Simulation summary

Crystal; Space group; System; Theory; Remark; Result
ZrVS2Se2; #10; sheet, 2 layers; TASK; -; "DOS near EF (about ±0.2 eV) 0.345 states/eV per atom; electron spin polarization in an energy window around EF 83.04 %; maximum atom-resolved spin moment 1.545 μ_B"
Ti2InN; #194; Rh atom occupying an In lattice site (Rh_{In}), 1 in 8; AM05; -; DOS near EF (about ±0.4 eV) 0.523 states/eV per atom
double perovskite Ba2CdTeO6; -; neutral Ba vacancy (V_{Ba}), 30-atom cell, from the pure elements; HSE06; doubtful: it includes the strain energy of another functional's geometry; formation energy 10.79 eV
NbW2S4Te2; #1; -; r2SCAN+rVV10; -; DOS near EF (about ±0.4 eV) 0.391 states/eV per atom